First-principles data

Formula, Case, Theory, Result
gaseous Sc(tBu)Cl2⁻, "doublet, anion of: (tert-butyl)dichloroscandium", ωB97X-D3(BJ), Hirshfeld partial charge on scandium 0.24 e; total Hirshfeld charge of the C(CH₃)₃ moiety -0.43 e; partial charge per Cl atom (Hirshfeld) -0.40 e; Hirshfeld spin population ρ_spin(Sc) 0.91; Hirshfeld α−β population summed over the C(CH3)3 ligand 0.05; Hirshfeld Nα − Nβ for each Cl atom 0.02
gaseous ScCl2(OtBu)⁺, "doublet, cation of: (tert-butoxo)dichloroscandium", ωB97X-D3(BJ), Hirshfeld partial charge on scandium 0.83 e; partial charge per Cl atom (Hirshfeld) -0.16 e; Hirshfeld charge of the tert-butoxy group 0.49 e; Hirshfeld spin population ρ_spin(Sc) 0.01; Hirshfeld Nα − Nβ for each Cl atom 0.01; sum of Hirshfeld atomic spin populations over the tert-butoxido ligand 0.96